DFT results

a-SiO$_2$ slab with 4.1 surface OH per nm², HfCl4 adsorbed on a full inhibitor layer of butylphosphonic acid (bound by BuPO3H2 + OH* → PC4H10O3* + H2O; 3.4 per nm²), less one molecule per cell,, supercell area of 1.45 nm² by transition-state theory on r2SCAN+rVV10 (remark: not checked against measurements; one patch of a glass that a learned potential made; the slab has a lower form; with estimated vibrations) => E$_a$(molecular desorption, 250 °C) in the Arrhenius rate law 2.32 eV, log10 of the desorption prefactor of the molecularly adsorbed species in s⁻¹ at 250 °C 18.0, log10 of the rate constant for non-dissociative desorption in s⁻¹ at 150 °C -9.6, log10 of the rate constant for non-dissociative desorption in s⁻¹ at 250 °C -4.3, log10 of the rate constant for non-dissociative desorption in s⁻¹ at 350 °C -0.8